Computed values

Formula & Space group & Method & Remark & Bulk modulus B [GPa] \\
\hline
CoRh₃Si₈ & #89 & PBEsol & - & 193 \\
strontium thioaluminate & #97 & PBEsol & - & 40 \\
Ti₃Mo₂WB₆ & #5 & PBEsol & - & 286 \\
FeIn₂ & #69 & PBEsol & not the ground state & 71 \\